Computed values

H out-diffusion at the Mo(111) surface, the most weakly bound atom of an adsorbed layer of 9.7 H atoms/nm² (5 per cell), with the others left on the surface, from its most stable site 2.15 to 4.3 Å deep to that up to 2.15 Å deep by r²SCAN+rVV10 on rescaled rev-vdW-DF2 geometries (remark: not checked against measurements) => overall barrier (without zero-point energy) 0.18 eV
hydroxylated beta-Ga₂O₃ (010) surface with 5.8 terminal and 5.8 bridging OH groups per square nanometre, reaction O-H* + Sn(OMe)4 → O-Sn(OMe)3* + MeOH (first ligand exchange), 1.37 nm² cell by rev-vdW-DF2//r²SCAN+rVV10 (remark: r2SCAN+rVV10 missed its lab check on barriers; a higher saddle may lie on the way; other bonds change too; the path ends above the lowest product, and the step's own rise may be far lower) => overall barrier (largest rise from any state to a later one, desorption included) 2.55 eV
inward diffusion of N at the stepped Ir(211) surface, the most weakly bound atom of an adsorbed layer of 9.6 N atoms/nm² (7 per cell), with the others left on the surface, from its most stable site on the surface to that up to 2.15 Å deep by RPBE on rescaled rev-vdW-DF2 geometries (remark: not checked against measurements; metastable, as a structure with two adatoms bonded lies lower) => overall barrier (without zero-point energy) 1.60 eV
α-cristobalite SiO2(101) with 4.9 NH2 per nm², etch step (*O)3Si(OH) + H2O(g) + H2O(g) → (*O)2Si(OH)2 + *OH + H2O(g) (H2O breaking the Si-O back bond, with a second H2O as the proton's relay), 1.63 nm² cell by RPBE//r²SCAN+rVV10 (remark: r2SCAN+rVV10 missed its lab check on barriers; a better way to the gas may need less; a lower path may exist; the surface is metastable, as it has a lower form) => overall barrier (largest rise from any state to a later one, desorption included) 2.12 eV
inward hopping of F atoms at the stepped (211) facet of Rh, 1.4 F atoms/nm², from its most stable site on the surface to that up to 2.15 Å deep by rev-vdW-DF2 (remark: not checked against measurements; the saddle leads to a state with a displaced host atom) => overall barrier (without zero-point energy) 4.23 eV, zero-point correction to the barrier -0.01 eV, rate prefactor (300 °C) 2.1e+12 s⁻¹
fluorinated α-Al2O3(0001), with 15.3 F per nm², ligand transfer F* + AlCl2(CH3) → Cl* + AlFCl(CH3), which hands Cl to a top Al atom (originally bonded to 3 O and 3 F), 1.37 nm² cell by HSE06-D3(BJ)//r²SCAN+rVV10 (remark: r2SCAN+rVV10 missed its lab check on barriers; a surface atom is also pulled from its site; the product has a lower form) => overall barrier (largest rise from any state to a later one, desorption included) 3.04 eV
amorphous HfOF2, ligand transfer F* + BCl3 → Cl* + BFCl2, which hands Cl to a top Hf atom (originally bonded to 6 F), 1.39 nm² cell by HSE06-D3(BJ)//r²SCAN+rVV10 (remark: r2SCAN+rVV10 missed its lab check on barriers; a lower path may exist; a more strongly bound state lies off this path; one site of one small amorphous model; the barrier may be largely the molecule's release from another site) => overall barrier (largest rise from any state to a later one, desorption included) 0.60 eV
outdiffusion of atomic boron at the aluminum/ruthenium-terminated RuAl(110) surface, 1.3 B atoms/nm², from its most stable site 2.15 to 4.3 Å deep to that up to 2.15 Å deep by rev-vdW-DF2 (remark: not checked against measurements) => overall barrier (without zero-point energy) 0.96 eV, zero-point correction to the barrier -0.04 eV, rate prefactor (300 °C) 1e+13 s⁻¹
hydroxylated m-HfO₂ ((1̄11)) with surface densities of 2.3 terminal OH, 2.3 bridging OH and 2.3 H₂O per nm², reaction O-H* + Zr(NMe2)4 → O-Zr(NMe2)3* + HNMe2 (first ligand exchange), 1.31 nm² cell by HSE06-D3(BJ)//r²SCAN+rVV10 (remark: r2SCAN+rVV10 missed its lab check on barriers; a barrierless path may exist; includes a rearrangement after desorption; other bonds change too) => overall barrier (largest rise from any state to a later one, desorption included) 0.03 eV
S in-diffusion at the ferromagnetic Co(0001) surface, 2.1 S atoms/nm², from its most stable site on the surface to that 2.15 to 4.3 Å deep by rev-vdW-DF2 (remark: not checked against measurements; the saddle leads to a state with a displaced host atom) => overall barrier (without zero-point energy) 4.76 eV, zero-point correction to the barrier -0.01 eV, rate prefactor (300 °C) 4.1e+12 s⁻¹
InF3(01-12), ligand transfer F* + HCl → Cl* + HF, which hands Cl to a top In atom (originally bonded to 6 F), 1.17 nm² cell by r²SCAN+rVV10 (remark: this method missed its lab check on barriers; a more strongly bound state lies off this path) => overall barrier (largest rise from any state to a later one, desorption included) 0.74 eV
inward migration of O at the IrSi(011) surface with Si termination, axes b < a < c, the most weakly bound atom of an adsorbed layer of 5.1 O atoms/nm² (4 per cell), with the others left on the surface, from its most stable site on the surface to that up to 2.15 Å deep by r²SCAN+rVV10 on rescaled rev-vdW-DF2 geometries (remark: not checked against measurements; the layer reconstructs the surface, and other reconstructions may be lower; metastable, as a structure with a displaced host atom lies lower; a whole plane shifted sideways, so it may depend on the slab's size; the saddle leads to a state with another adatom moved) => overall barrier (without zero-point energy) 1.37 eV
ScF3(100) at its fivefold site, ligand transfer F* + SiCl4 → Cl* + SiFCl3, which hands Cl to a top Sc atom (originally bonded to 5 F), 1.62 nm² cell by r²SCAN+rVV10 (remark: this method missed its lab check on barriers; a more strongly bound state lies off this path) => overall barrier (largest rise from any state to a later one, desorption included) 0.37 eV
inward migration of F at the Si-terminated t-WSi₂(112) surface, the most weakly bound atom of an adsorbed layer of 4.8 F atoms/nm² (4 per cell), with the others left on the surface, from its most stable site up to 2.15 Å deep to that 2.15 to 4.3 Å deep by BEEF-vdW on rescaled rev-vdW-DF2 geometries (remark: not checked against measurements; a host atom moved far off its site) => overall barrier (without zero-point energy) 3.01 eV
HfF4(100), ligand transfer F* + HBr → Br* + HF, which hands Br to a top Hf atom (originally bonded to 6 F), 1.52 nm² cell by HSE06-D3(BJ)//r²SCAN+rVV10 (remark: r2SCAN+rVV10 missed its lab check on barriers; a lower path may exist; a more strongly bound state lies off this path) => overall barrier (largest rise from any state to a later one, desorption included) 0.72 eV
inward diffusion of C at the Si-terminated MnP-type RhSi(011) surface, axes b < a < c, 1.3 C atoms/nm², from its most stable site on the surface to that up to 2.15 Å deep by r²SCAN+rVV10 on rescaled rev-vdW-DF2 geometries (remark: not checked against measurements; a lower route may have been missed) => overall barrier (without zero-point energy) 1.82 eV
N migration toward the surface in the Si/Ti-terminated C54-TiSi₂(131) slab, axes a < b < c, 1.4 N atoms/nm², from its most stable site up to 2.15 Å deep to that on the surface by RPBE on rescaled rev-vdW-DF2 geometries (remark: not checked against measurements) => overall barrier (without zero-point energy) 0.00 eV
fluorinated rutile SnO2(110), with 9.3 F per nm², ligand transfer F* + AlCl(CH3)2 → Cl* + AlF(CH3)2, which hands Cl to a top Sn atom (originally bonded to 5 O and 1 F), 1.29 nm² cell by rev-vdW-DF2//r²SCAN+rVV10 (remark: r2SCAN+rVV10 missed its lab check on barriers; a barrierless path may exist; a higher saddle may lie on the way; a lower path may exist; its electronic state is in doubt; other bonds change too; sensitive to the slab's thickness; the path was followed in a higher electronic state; the products lie above the transition state; the saddle covers only part of the step) => overall barrier (largest rise from any state to a later one, desorption included) 1.96 eV
GaN(101̄0) with NH₂ and H coadsorbed on all surface Ga and N sites, respectively (one per site), reaction N-Ga(NMe2)2* + NH3 → N-Ga(NH2)(NMe2)* + HNMe2 (co-reactant's ligand exchange; following N-H* + Ga(NMe2)3 → N-Ga(NMe2)2* + HNMe2; the grafted Ga is bonded to one NH and one NH2 of the surface), 0.99 nm² cell by HSE06-D3(BJ)//r²SCAN+rVV10 (remark: r2SCAN+rVV10 missed its lab check on barriers; a higher saddle may lie on the way; the path ends above the lowest product, and the step's own rise may be far lower) => overall barrier (largest rise from any state to a later one, desorption included) 1.47 eV
hydroxylated bixbyite In2O3(111), with 3.4 bridging OH per nm², reaction O-H* + Sn(tBu)(NMe2)3 → O-Sn(tBu)(NMe2)2* + HNMe2 (first ligand exchange), 1.78 nm² cell by r²SCAN+rVV10 (remark: this method missed its lab check on barriers; the path ends above the lowest product, and the step's own rise may be far lower) => overall barrier (largest rise from any state to a later one, desorption included) 0.84 eV
β-Si₃N₄(0001) with respective NH₂ and NH surface densities of 6.0 and 6.0 nm⁻², reaction N-H* + SiBr4 → N-SiBr3* + HBr (first ligand exchange), 1.50 nm² cell by RPBE//r²SCAN+rVV10 (remark: r2SCAN+rVV10 missed its lab check on barriers; includes a rearrangement after desorption) => overall barrier (largest rise from any state to a later one, desorption included) 1.29 eV
m-ZrO₂(1̄11) fluorinated to 18.0 F per nm², ligand transfer F* + SiCl(CH3)3 → Cl* + SiF(CH3)3, which hands Cl to a top Zr atom (originally bonded to 5 F and 3 O), 1.33 nm² cell by ωB97M-V//r²SCAN+rVV10 (remark: r2SCAN+rVV10 missed its lab check on barriers; a lower path may exist; other bonds change too; the product has a lower form; the starting site has a lower form; the surface is metastable, as it has a lower form) => overall barrier (largest rise from any state to a later one, desorption included) 1.46 eV
outward diffusion of H at the ferromagnetic Ni(100) surface, 1.8 H atoms/nm², from its most stable site 2.15 to 4.3 Å deep to that up to 2.15 Å deep by r²SCAN+rVV10 on rescaled rev-vdW-DF2 geometries (remark: the same calculation in rev-vdW-DF2 missed its lab check) => overall barrier (without zero-point energy) 0.48 eV
Si(100)(2×1) with two Cl atoms per dimer (one on each Si), etch step (*Si)2(*SiCl)SnCl → the surface without it + SnCl2(g) (SnCl2 leaving, with its neighbour's Cl; Sn in place of the reacting Si atom), 1.18 nm² cell by r²SCAN+rVV10 (remark: this method missed its lab check on barriers; for the first to leave a perfect terrace; other bonds change too; the saddle may be that of another motion) => overall barrier (largest rise from any state to a later one, desorption included) 4.59 eV